Compound & Symmetry & Method & Minimum optical phonon frequency ω$_{min}$ at the Γ point (imaginary modes negative) [1/cm] \\
\hline
Pd$_3$Se$_2$ & R32 & rev-vdW-DF2 & 115.0 \\